Calculated properties

S substituting for Br in AcHBrI (R3m) (1 in 7) was studied in rev-vdW-DF2, where its ΔE_sub equals 2.64 eV.

triclinic Zr6N7Br (P1) (close pair) was studied in DFT-HSE06 (remark: doubtful: it includes the strain energy of another functional's geometry), where its pair binding energy (negative = bound) equals -8.556 eV.

orthorhombic HgMnCu4Ge2Te8 (Amm2) was studied in DFT-r2SCAN, where its electronic density of states near the Fermi level (within about 0.4 eV) equals 0.120 states/eV per atom, its near-EF spin polarization equals -2.93 %, its maximum spin magnetic moment on a single atom equals 4.347 μ_B and its ΔE_mix vs. I-42m Cu2HgGeTe4 and I-42m Cu2MnGeTe4 equals 0.525 meV/atom.

the (110) cubic intermetallic MgRuIrSn surface (F-43m) (6.7 Å film) was studied in DFT (LDA), where its electronic density of states near the Fermi level (within about 0.2 eV) equals 0.902 states/eV per atom.

A neutral Ge vacancy in SnGe2SiO8 (Cmmm) (24-atom cell, from the pure elements) was studied in AM05 (remark: doubtful: it includes the strain energy of another functional's geometry), where its ΔEf equals 10.77 eV.

Within r2SCAN+rVV10, Br substituting for Se (site 1 of 2) in trigonal WTa2Se2Te4 (P3m1) (1 in 8) (remark: doubtful: the cells may differ in a second way, such as a distortion that only some of them made, so their differences needn't come from the stated change) is found to have a ΔE_sub of 0.85 eV.

Within DFT-r2SCAN, Sn substituting for Sb (site 3 of 3) in orthorhombic In3Ga2Sb5 (indium gallium antimonide) (F222) (1 in 15) is found to have a calculated HOMO-LUMO energy gap ΔEHL of 0.000 eV.

A neutral O vacancy in PbB2O3F2 (P31m) (24-atom cell) was studied in rev-vdW-DF2, where its calculated largest Eg near the Fermi energy equals 3.076 eV and its calculated HOMO-LUMO energy gap ΔEHL equals 3.076 eV.

the (001) tetragonal intermetallic Ti2Rh3 surface (I4/mmm) (14.9 Å film) was studied in rev-vdW-DF2, where its electronic density of states near the Fermi level (within about 0.2 eV) equals 0.653 states/eV per atom.

The neutral Pt vacancy in trigonal Zr2PtS6 (zirconium platinum sulfide) (P-3m1) (36-atom cell, from the pure elements) was studied in MACE-MPA-0+D3(BJ) (machine-learned potential), where its ΔEf equals 3.69 eV.

Within r2SCAN-L, Ni substituting for Al in delafossite silver aluminum oxide (R-3m) (14.3% Ni) is found to have a net spin magnetisation per cell of 1 μ_B and a maximum spin magnetic moment on a single atom of 0.907 μ_B.

A thin (001)-oriented layer of germanium oxide (about 10 Å thick, with S for the outermost O) was studied in DFT-PBEsol (remark: doubtful), where its E_vac − EF equals 5.13 eV.